Calculated properties

Task: estimate the HSE06 hybrid DFT result for Mg3ZrSc2Pd6 [Immm].
Answer: formation energy -0.91 eV per atom

Q: What does WC give for LaHTeS [Pm]?
A: The formation energy is -1.09 eV per atom.

Task: estimate the HSE06 hybrid DFT result for δ-Pd2Al3.
Answer: formation energy -0.92 eV per atom

Task: estimate the LAK result for Ac4Se3SCl4 [P-43m] (remark: doubtful: it includes the strain energy of another functional's geometry).
Answer: formation energy -2.65 eV per atom

Task: estimate the DFT-LDA result for TiRhCu2 [P4/nmm, #129].
Answer: formation energy -0.32 eV per atom

Q: What does SCAN+rVV10 give for NbVS3Te [P3m1]?
A: The formation energy is -0.99 eV per atom.

Q: What does r2SCAN+SOC give for Ca2RhAl3 [R-3m, #166]?
A: The formation energy is -0.55 eV per atom.

Task: estimate the HSE06 hybrid DFT result for ZrCo3B [Pm-3m].
Answer: formation energy -0.08 eV per atom

Task: estimate the HSE06 hybrid DFT result for Ca4AuZn [P4/mmm, #123] (remark: doubtful: it includes the strain energy of another functional's geometry).
Answer: formation energy -0.32 eV per atom

Task: estimate the DFT (PBEsol) result for ordered Hf0.75Ti0.25C [Cmmm, #65].
Answer: formation energy -0.95 eV per atom

Q: What does vdW-DF-cx give for Ca2AgSn [Fm-3m]?
A: The formation energy is -0.60 eV per atom.

Q: What does HSE06 hybrid DFT give for AgAl7 [Cmmm, #65]?
A: The formation energy is 0.02 eV per atom.

Q: What does r2SCAN+SOC give for ZrTa2Rh9 [P-3m1, #164]?
A: The formation energy is -0.68 eV per atom.

Task: estimate the DFT (PBEsol) result for ordered Hf0.25Zr0.75Pt2 [Immm, #71].
Answer: formation energy -0.99 eV per atom

Task: estimate the rVV10 result for Na2PtI4Br2 [P-1].
Answer: formation energy -1.04 eV per atom

Q: What does r2SCAN meta-GGA give for LiFeZrSnO6 [R3, #146] (remark: not the ground state)?
A: The formation energy is -2.32 eV per atom.